DFT results

## gaseous Mo(CO), name: carbonylmolybdenum
ωB97M-V//ωB97X-D3(BJ) results
remark: a ground state's spin is unsure; spin-contaminated; not a one-electron transition, so may not be a spectrum's first strong band
anion energy change on optimisation from the neutral molecule's geometry: -0.01 eV

## gaseous aluminium trichloride (AlCl3), Al atom (bonded to 3 Cl), isolated molecule
r²SCAN on r²SCAN+rVV10 geometries results
Al Bader charge (ground state): 2.35 e
QTAIM charge of Al in the presence of the core hole, including the hole's charge: 2.50 e

## Al(111) with 8.2 H/nm² on the terrace, etch step *AlH + *H → AlH2(g) (the Al is an adatom, and takes H from the terrace), 1.10 nm² cell
r²SCAN+rVV10 results
remark: not checked against measurements
barrier height: 0.28 eV
barrier for the reverse step, starting from the adsorbed products: 0.63 eV

## clean anatase TiO2(101) surface, F atom (in F5Mo; bonded to Mo, and to Ti of the surface; one of 2 alike) of reacted MoF6 (split into F5Mo (on O and Ti) and F (on Ti)), coverage 0.86 per nm²
HSE06 ΔSCF on r²SCAN+rVV10 geometries results
remark: its lab check passed, but had no case like this; other products may be lower
F 1s core-level binding energy (CLBE, from the surface's pre-adsorption vacuum level, aligned to one measured peak): 690.92 eV

## alpha-Si3N4 in P31c, interstitial Pd
DFT (r2SCAN) results
Bader charge on Pd for defect charge state q = +1: 0.45 e
Bader charge on Pd for defect charge state q = 0: 0.01 e
Bader charge on Pd for defect charge state q = -2: -0.77 e
Bader charge on Pd for defect charge state q = -4: -0.79 e

## aqueous cleavage of the Si-O bond of SiF2-O in the ring SiF2O(SiH2O)3 (a cluster model of SiO2) by HF2⁻, 3 further explicit waters, etchant at 1 mol/L, associative path
ωB97M-V/SMD//B3LYP-D4 results
remark: this method missed its lab check; the change with temperature is unreliable
Gibbs free energy of activation ΔG‡ at 80 °C for the greatest climb from the reactants or any previously reached minimum: 32.7 kJ mol⁻¹
decadic logarithm of the Eyring–Polanyi rate per bond in s⁻¹ at 80 °C with etchant at 1 mol dm⁻³: 8.0

## amorphous SiO2 with an OH coverage of 4.1 nm⁻², etch step (*O)3SiF + H(g) → (*O)2SiF• + *OH (H• breaking the Si-O back bond, from the O side), at a site where one Si atom starts bonded to F at 1.58, O at 1.60, O at 1.61, O at 1.63 Å, 1.45 nm² cell
rev-vdW-DF2//r²SCAN+rVV10 results
remark: not checked against measurements; one patch of a glass that a learned potential made; one site of one small amorphous model; the reference surface relaxed to a lower form; the surface is metastable, as it has a lower form
E_ads before reaction (negative = bound): -0.09 eV
energy change from the separated reactants to the product: -0.50 eV

## free pair of neutral hydrogen and barium atoms, lowest electronic state found, head-on collision, by centre-of-mass energy
scalar-relativistic ωB97M-V results
remark: not checked against measurements
turning-point distance for a collision energy of 1 eV: 1.486 Å
turning-point distance for a collision energy of 3 eV: 1.350 Å
turning-point distance for a collision energy of 10 eV: 1.105 Å
turning-point distance for a collision energy of 30 eV: 0.850 Å
turning-point distance for a collision energy of 100 eV: 0.584 Å
turning-point distance for a collision energy of 300 eV: 0.3748 Å

## amorphous phase of In-Ga-Zn-O with 1:3:6 cation stoichiometry, Zn atom (with a share of the trapped electrons; neighbours O at 1.97, 2.04 and 2.07 Å; nearest metal Zn at 2.50 Å; 3.55 Å from the defect) at interstitial H (charge -1; as a hydroxyl; nearest metals Ga at 2.3 Å, Zn at 2.4 Å, Zn at 2.5 Å, Zn at 2.6 Å and Zn at 2.6 Å)
DFT (r2SCAN) results
remark: not checked against measurements; a learned potential made the glass; metals trap two of the electrons, and in HSE06 such forms are almost never as stable as charge +1; includes a lasting rearrangement of the glass; without the cell's charged background, about 0.2 eV higher per unit of positive charge; with the core hole its sign may differ
initial-state Zn 1s binding energy relative to the average for zinc in the defect-free film: 0.70 eV
initial-state Zn 1s core-level binding energy shift relative to the same atom in the defect-free structure: 0.57 eV

## uncovered amorphous HfO2 surface, etch step *HfBr2 + HBr(g) → *HfBr2-Br + H (on 1 O) (HBr splitting its H-Br bond; once the site has reacted with 2 HBr), 1.19 nm² cell
RPBE//r²SCAN+rVV10 results
remark: not checked against measurements; one patch of a glass that a learned potential made; other bonds change too; the product isn't quite the equation's
energy change from the separated reactants to the product: -0.93 eV

## amorphous phase of In-Ga-Zn-O with 4:2:3 cation stoichiometry, In atom (bonded to 6 O; to 5 O without the defect; 3.93 Å from the defect) at interstitial H (charge -1; as H on metal; nearest metals In at 1.9 Å, In at 1.9 Å, Zn at 3.5 Å, Zn at 3.5 Å and In at 3.6 Å)
DFT (r2SCAN) results
remark: such values missed their lab check, which had only other elements; a learned potential made the glass; usually not the lowest form at this charge; includes a lasting rearrangement of the glass; the sign means little, as η is near 1
nuclear quadrupole interaction constant C_Q(¹¹⁵In): -96 MHz
η (EFG): 0.97

## the reaction Al(CH3CH(CH2)CH3)2(CH3CH(CH3)O)* → Al(CH3CH(CH2)CH3)2* + CH3CH(CH3)O* on Al-terminated Al3Ti(110)
r²SCAN+rVV10//rev-vdW-DF2 results
remark: this method puts whole depositions too far uphill
reaction energy for separately adsorbed reactants and products: 0.14 eV

## diamond cubic elemental silicon in Fd-3m, no. 227, As_{Si}–Zn_{Si} complex, charge 0, spin 1/2, about Cs symmetry, nucleus: Si with 4 Si at 2.36 to 2.37 Å, 2.36 Å from the atom with the most spin, mean of 2 alike
r²SCAN on HSE06 geometries results
net unpaired spin inside the atomic Voronoi polyhedron: 0.035 electrons

## O-deficient site (V_O) with 2 H added, close to the a-HfO2/a-InGa3Zn2O8 interface, 6.3 Å into the amorphous InGa3Zn2O8 from interface 1
hybrid DFT (HSE06) results
remark: one site in one model; a nearby site is lower; a lower state of another sort isn't counted; a lower structure may be missing; the passivant doesn't stay bonded at the defect; the defect moves or rebonds away from this site; includes a wider rearrangement of the stack; not checked against measurements
passivation reaction energy referenced to H2 molecules, with the Fermi level at mid-gap of amorphous InGa3Zn2O8 (negative = exothermic): -3.88 eV

## the third intermediate in the aqueous cleavage of the Si-O bond of SiF3-OGe(OH)3 (a cluster model of SiGe's oxide) by F⁻, 3 further explicit waters, etchant at 1 mol/L, associative path; at this point: adduct
B3LYP-D4/C-PCM results
length of the Si–O bond to the leaving group: 1.981 Å

## elementary step SiHN(CH3)2* + * → SiN(CH3)2* + H* on tetragonal WSi2(112) with Si termination
harmonic transition-state theory on optB88-vdW//rev-vdW-DF2 results
remark: the same calculation in rev-vdW-DF2 missed its lab check on barriers; the barrier may be too low, as DFT didn't follow the whole path
log10 of the reverse reaction rate per site in s⁻¹ at unit coverages and 300 °C: 5.8

## Pca2_1 ZrO2(111) ferroelectric capacitor with N-terminated VN(111) electrodes under short-circuit boundary conditions, 6 cation planes thick, rock-salt VN strained to fit the film, abrupt single-domain model, polarization counted from cubic fluorite
PBEsol on r²SCAN+rVV10 geometries results
remark: the same calculation in r2SCAN+rVV10 missed its lab check; the electrode is strained by up to 6.5%; an electrode reconstructed; includes any change in the interface's bonding
electron barrier with polarization pointing away from the electrode minus that with it pointing toward the electrode: -0.33 eV

## bare Ru(0001), reaction Hf(NMe2)4 → C8H23HfN4* + H* (by C-H scission; Hf(NMe2)4 = tetrakis(dimethylamido)hafnium) at a full inhibitor layer of diethyl sulfide (bound by Et2S → C2H5S* + C2H5*; 2.5 per nm²), less one molecule per cell,, 1.57 nm² cell
r²SCAN+rVV10 results
remark: the inhibitors move aside, over an unknown barrier
C–H distance of the forming or breaking bond in the activated complex: 1.56 Å
H–Ru distance of the forming or breaking bond in the activated complex: 2.12 Å
C–Ru distance of the forming or breaking bond in the activated complex: 2.37 Å

## the aqueous reaction CH3COOH + Si(OH)3(OB(OH)2) → B(OH)2(OC(O)(CH3)) + Si(OH)4, undissociated molecules at 1 mol/L in pure water, no explicit solvent
ωB97M-V/C-PCM//B3LYP-D4 results
remark: checked against only a few measurements
Gibbs free energy of reaction at 25 °C: 19.8 kJ mol⁻¹

## NH(ads) on Rh(111), 1.01 nm² cell
rev-vdW-DF2 results
remark: the surface itself rearranges
work function at a coverage of 11.9 per nm²: 2.43 eV
average Bader charge per adsorbate at a coverage of 11.9 nm⁻²: -0.53 e
work function at a coverage of 12.9 per nm²: 2.33 eV
average Bader charge per adsorbate at a coverage of 12.9 nm⁻²: -0.53 e

## pristine MgO(100) after adsorption of 2.8 HBr/nm², 1.41 nm² cell
r²SCAN+rVV10 results
remark: a rebuilt layer, which a real surface needn't reach
average Bader charge, before surface modification, on surface Mg atoms that receive 1 added Br: 1.74 e
mean Bader charge of surface Mg bonded to 1 added Br, after modification: 1.74 e
pre-modification average Mg–O back-bond distance (bonds that remain unbroken) at surface Mg sites that bind 1 added Br: 2.095 Å
d_bb(Mg–O), mean over intact back bonds, after modification, surface Mg bonded to 1 added Br: 2.137 Å

## Mo(110) clean surface, reaction H2 → H* + H* (dissociative adsorption), 1.12 nm² cell
r²SCAN+rVV10 results
change in activation energy on including ZPE, with the adsorbed state as the initial state: -0.08 eV
ZPE correction to the transition state energy, referenced to the separated reactants: 0.00 eV
change in zero-point energy on adsorption, before reaction: 0.08 eV
ZPE contribution to the overall reaction energy, from the separated reactants to the product: 0.07 eV

## the reaction Ir(CH3C(O)CC(CH3)O)(acac)* → Ir(acac)* + CH3C(O)CC(CH3)O* on Ir(111), acac: acetylacetonate
optB88-vdW//rev-vdW-DF2 results
remark: the same calculation in rev-vdW-DF2 missed its lab check
transition-state energy relative to the adsorbed reactant: 0.89 eV

## the gas-phase ion-pair formation e⁻ + WF3Cl2 → WF3Cl⁺ + Cl⁻ + e⁻
ωB97M-V//ωB97X-D3(BJ) results
remark: not checked against measurements
thermochemical reaction threshold ΔE(0 K): 8.35 eV

## gaseous GaH(PH3)⁺, doublet, cation of: hydrido(phosphine)gallium
ωB97X-D3(BJ) results
Ga(center)–H(ligand) distance: 1.573 Å
distance between the gallium and phosphorus atoms: 2.496 Å
θ(H–Ga–P): 112 deg

## clean C54-TiSi2(001), reaction HfCl4 → HfCl4* (between the inhibitors) at a full inhibitor layer of (dimethylamino)trimethylsilane (bound by SiMe3(NMe2) → SiC3H9* + C2H6N*; 1.3 per nm²), 1.57 nm² cell
optB88-vdW//r²SCAN+rVV10 results
remark: not checked against measurements; the inhibitors move aside, over an unknown barrier; the slab has a lower form
E(adsorbed products) − E(separated reactants): -2.13 eV

## gas-phase EI fragmentation pathway Zr(OH)2 + e⁻ → [Zr(OH)]⁺ + OH + 2e⁻
ωB97M-V//ωB97X-D3(BJ) results
remark: not checked against measurements; a ground state's spin is unsure
thermochemical reaction threshold ΔE(0 K): 11.53 eV

## gas-phase dissociative ionization e⁻ + GaMe(hfac) → GaMe⁺ + hfac + 2 e⁻, hfac: hexafluoroacetylacetonato
B2GP-PLYP-D3(BJ)//ωB97X-D3(BJ) results
remark: not checked against measurements
thermochemical reaction threshold ΔE(0 K): 11.28 eV

## O in place of one Ni atom in the top plane of the ferromagnetic Ni(111) surface, O relaxes off the site
r²SCAN+rVV10 on rescaled rev-vdW-DF2 geometries results
remark: the same calculation in rev-vdW-DF2 missed its lab check on pure metals; metastable, as the impurity lies lower away from the site
energy of substituting oxygen from gaseous H2O less H2 for nickel, with the removed atom going to ferromagnetic solid nickel: 1.38 eV
seg. energy (ref. like site at depth 4.0 Å, negative favors this site): -1.63 eV

## alpha-aluminum(III) oxide in R-3c, no. 167, Ru_{Al}
hybrid DFT (HSE06) results
ZPL (h⁺ capture at q = -1): 4.36 eV
structural relaxation energy after a defect of charge -1 captures a hole: 1.07 eV
⟨ħω⟩ (h⁺ capture, initial q = -1): 91 meV
lower limit on the Huang–Rhys factor for hole capture by a center of charge -1: 11.8
crossing-point barrier for nonradiative multiphonon hole capture by the center in charge state -1: 2.53 eV
free-to-bound emission peak (radiative hole capture, initial q = -1): 3.29 eV

## gaseous CoCl2(OH), name: dichloro(hydroxo)cobalt
PBE0-D3(BJ)//ωB97X-D3(BJ) results
remark: not checked against measurements
ionization energy without geometry relaxation: 10.80 eV
adiabatic ionization energy (rearranged cation): 10.60 eV
vertical electron affinity EA_v: 3.35 eV
adiabatic electron affinity EA_ad: 3.67 eV

## gas-phase reaction Ti(NMe2)4(py) → Ti(NMe2)4 + pyridine, py: pyridine
PBE0-D3(BJ) results
interatomic distance from titanium to the nitrogen atom of the leaving ligand in the reactant: 2.449 Å
total Wiberg-Mayer bond order to the dissociating ligand: 0.19
relaxed stretching force constant of the bond being broken: 33 N/m
Σq_Bader over the atoms of the leaving ligand, reactant state: 0.02 e
unrelaxed electronic dissociation energy: 75 kJ mol⁻¹